Formula; System; Method; Remark; Result
surface-hydroxylated m-ZrO2(-111) (4.5 OH_br/nm²); "C atom (bonded to 3 H and N; one of 8 alike) of intact adsorbed Ti(NMe2)4, adsorbed at an areal density of 0.75/nm²"; PBEsol ΔSCF on r2SCAN+rVV10 geometries; "not checked against measurements; a bond of the surface opens"; ΔBE(C 1s) referenced to C with 3 H neighbors and one N neighbor in gaseous Ti(NMe2)4, 8-atom average -0.84 eV
hydroxylated α-Al2O3(0001), with 15.3 bridging OH per nm²; "C atom (in a molecule with no bond to the surface; bonded to 3 F and C; one of 2 alike) of intact adsorbed hexafluoroacetylacetone (enol), coverage 0.73 per nm²"; PBEsol ΔSCF on r2SCAN+rVV10 geometries; "not checked against measurements; at best metastable, as a reacted form is lower; less sure, as electrons probably drifted into a level that the hole pulls down"; C 1s binding energy shift referenced to gas-phase 1,1,1,5,5,5-hexafluoro-2,4-pentanedione (C bonded to 3 F and C), mean over 2 such atoms -1.31 eV
amorphous HfO2 with 6.7 OH groups/nm²; "C atom (in C4H13HfN2O; bonded to 3 H and N; one of 4 alike) of the adsorbed product of the step O-Hf(NMe2)3* + H2O → O-Hf(NMe2)2(OH)* + HNMe2 (earlier: Hf(NMe2)4 binds at O-H and loses NMe2 as HNMe2), adsorbed at an areal density of 0.84/nm²"; HSE06 ΔSCF on r2SCAN+rVV10 geometries; "not checked against measurements; one small patch, and a learned potential made the glass; the product may have lower forms"; carbon 1s core-electron binding-energy shift relative to C bonded to 3 H and N in gaseous Hf(NMe2)4, averaged over 8 such atoms -0.89 eV
Si(110), with one H on each top Si atom; "C atom (in C5H3F6O2; bonded to H, O and 2 C) of reacted hexafluoroacetylacetone (enol) (turned into C5H3F6O2 (with H from the slab, on Si)), coverage 0.80 per nm²"; HSE06 ΔSCF on r2SCAN+rVV10 geometries; "not checked against measurements; other products may be lower"; change in carbon 1s binding energy from that of carbon bonded to O and 2 C in gaseous hexafluoroacetylacetone at heavy-atom distances of 1.23, 1.43 and 1.54 Å -2.59 eV